According to r²SCAN, tetragonal CsO2 (space group I4/mmm, #139) (ε_biax = -2.4% in the (001) plane) has a lowest optical phonon at the zone centre (negative if imaginary) of 156.6 cm⁻¹. At the DFT-LDA level, PbGeO2 (space group Cmc2_1, #36) shows a theoretical band gap of 1.45 eV. Experimentally, Pb2SO5 (C2/m) has a refractive index of 2.007 (lanarkite, at 589 nm). According to r²SCAN, lanarkite (Pb2SO5) has a lowest optical phonon at the zone centre (negative if imaginary) of 35.80 cm⁻¹, a mean electronic relative permittivity of 3.807 and a long-wavelength refractive index (mean over directions) of 1.951. At the GGA-PBEsol level, Si2As3PO14 (space group P1, #1) (ε_biax = +2% in the (001) plane) shows a mean electron effective mass of 0.48 m_e. According to GGA-PBEsol, MgZr2O5 (space group Cmcm) (-1.5% biaxial strain in the (001) plane) (remark: doubtful) has a hole mass (harmonic mean over directions) of 1.512 m_e. At the GGA-PBE level, ScInN2 (space group R-3m, #166) (ε_biax = +2% in the (0001) plane) shows a lattice constant a of 3.351 Å, a lattice constant c of 15.60 Å, a density of 6.164 g/cm³, a mean distance to the nearest neighbour of 2.312 Å, a shortest distance from In to its first shell of neighbours of 2.372 Å and a longest distance from In to its first shell of neighbours of 2.372 Å. At the DFT-LDA level, Si2GeSn (space group P-6m2, #187) (ε_biax = +1.2% in the (0001) plane) shows a volume of 23.8 Å³/atom. According to optB88-vdW, ScSnInC2 (space group P-4m2, #115) has a volume of 21.0 Å³/atom.